First-principles data

compound; symmetry; system; method; remark; result
rhombohedral Hf₄Zr₃C₇; R3m; neutral point defect V_C (site 5 of 7), calculated in a cell of 42 atoms; r2SCAN+SOC; -; density of states within about 0.4 eV of the Fermi level 0.139 states/eV per atom
rhombohedral Ti₂Al₂Hf₂C₅; R-3m; -; GGA-PBEsol; -; density of states within about 0.4 eV of the Fermi level 0.262 states/eV per atom
cubic Ca₆Mg₂N; Fm-3m; -; GGA-PBEsol; -; density of states within about 0.4 eV of the Fermi level 0.833 states/eV per atom
Mn5Si3-type Zr5Si3; P63/mcm; Cu substituting for Si, 1 in 12; HSE; -; density of states within about 0.4 eV of the Fermi level 0.411 states/eV per atom
cubic LiPd₂; Fd-3m; neutral point defect V_Li, calculated in a cell of 24 atoms; GGA-PBEsol; -; density of states within about 0.4 eV of the Fermi level 0.523 states/eV per atom
hexagonal Zr₃IrNi₂Zn₃; P-62m; point defect Co_Ni, 1 out of 6; GGA-PBEsol; -; density of states within about 0.4 eV of the Fermi level 0.717 states/eV per atom
monoclinic ordered CaHf₀.₅Zr₀.₅Sb₂; P2/m; neutral point defect Hf_Ca (site 1 of 2), calculated in a cell of 32 atoms; GGA-PBEsol; -; density of states within about 0.4 eV of the Fermi level 0.334 states/eV per atom
trigonal Hf₂WSi₃C₆; P3m1; neutral point defect C_Si (site 2 of 3), calculated in a cell of 36 atoms; WC; -; density of states within about 0.4 eV of the Fermi level 0.221 states/eV per atom
AgTeF6; P-31c; O substituting for F, 1 in 24; HSE; -; density of states within about 0.4 eV of the Fermi level 0.158 states/eV per atom
Ti2MoAu; Fm-3m; neutral Au-on-Ti antisite, 32-atom cell; r2SCAN-L; -; density of states within about 0.4 eV of the Fermi level 0.809 states/eV per atom
monoclinic ordered TiPtSe₃.₅Te₀.₅; Pm; neutral point defect V_Se (site 6 of 7), calculated in a cell of 24 atoms; GGA-PBEsol; -; density of states within about 0.4 eV of the Fermi level 0.451 states/eV per atom
trigonal NiAuAgIn₂; P3m1; neutral point defect Ag_Au, calculated in a cell of 30 atoms; vdW-DF2; -; density of states within about 0.4 eV of the Fermi level 0.474 states/eV per atom
VWIrRh5; Amm2; -; HSE12s; -; "density of states within about 0.4 eV of the Fermi level 0.488 states/eV per atom; energy of mixing from W2IrRh5 and V2IrRh5 in the Amm2 structure -4.508 meV/atom"
cubic Hf₂AgS₄; Fd-3m; -; r²SCAN; -; density of states within about 0.4 eV of the Fermi level 0.373 states/eV per atom
Hf3Zr2ScCoBi2; Ama2; -; EV93; -; density of states within about 0.4 eV of the Fermi level 0.876 states/eV per atom
Ag2Nb2Se5S; Amm2; -; r²SCAN; -; "density of states within about 0.4 eV of the Fermi level 0.133 states/eV per atom; energy of mixing from AgNbSe3 and AgNbS3 in the Cmcm structure -1.185 meV/atom"
tetragonal BaRhIrSn₂; P4/nmm; -; optB88-vdW; -; density of states within about 0.4 eV of the Fermi level 0.670 states/eV per atom
rhombohedral SrPuO₄; R-3m; -; r²SCAN; doubtful: the cells may be in different spin or electronic states, so their differences needn't come from the stated change; "density of states within about 0.4 eV of the Fermi level 0.294 states/eV per atom; largest spin moment on one atom 2.237 μB"
orthorhombic LaNi₄Si; Cmmm; -; GGA-PBEsol; -; density of states within about 0.4 eV of the Fermi level 0.612 states/eV per atom
cubic Cu₂In; Fd-3m; neutral point defect V_Cu, calculated in a cell of 24 atoms; GGA-PBEsol; doubtful; density of states within about 0.4 eV of the Fermi level 0.353 states/eV per atom
cubic NbNi₅; F-43m; point defect Au_Ni (16-fold site), 20% Au substitution; r²SCAN; -; density of states within about 0.4 eV of the Fermi level 0.719 states/eV per atom
CoCuIn; Cmcm; Au substituting for Co, 1 in 8; HSE12s; -; "density of states within about 0.4 eV of the Fermi level 0.239 states/eV per atom; spin polarisation near the Fermi level -1.79 %; net spin moment of the cell 1.846 μB; largest spin moment on one atom 2.032 μB"
MnFe5Ni; R3m; Co substituting for Fe (site 4 of 5), 20% Co; MS0; -; "density of states within about 0.4 eV of the Fermi level 0.843 states/eV per atom; spin polarisation near the Fermi level -56.06 %; net spin moment of the cell 17.14 μB; largest spin moment on one atom 3.332 μB"
monoclinic Zr₄Pd₃PtGe₄; Pm; -; v2-sregTM; -; density of states within about 0.4 eV of the Fermi level 0.302 states/eV per atom